DFT results

4H-silicon carbide, Ge on the C site (GeC), polytype 4H, site C_h, q = +1, unpaired electrons: 1, N$_{def}$ = 1E20 cm^-3, carrier scattering excluded, direction-averaged; HSE06 (partly with r2SCAN force constants) + T-matrix and Boltzmann transport (remark: the same calculation in r2SCAN missed its lab check on dopants that give free carriers; the defect's scattering is probably a little low; leaves out scattering by the defect's spin or reorientation; rough, as its electronic state depends on the k-points; the force constants are rough); lattice thermal conductivity at 300 K with defect scattering from force-constant changes only 182 W m-1 K-1